DFT results

| Compound | Case | Method | Remark | Transition-state energy (relative to the separated reactants) [eV] |
|---|---|---|---|---|
| TiN(100) (clean surface) | reaction [C6H9]* + RuO4 → [C6H9]O2RuO2* at a full inhibitor layer of 1-hexyne (bound by BuCCH → C6H9* + ½ H2; 5.6 per nm²), 1.78 nm² of surface per supercell | optB88-vdW//r2SCAN+rVV10 | not checked against measurements; its electronic state is in doubt; other bonds change too; the top may be a constrained point on the way into the layer | -0.57 |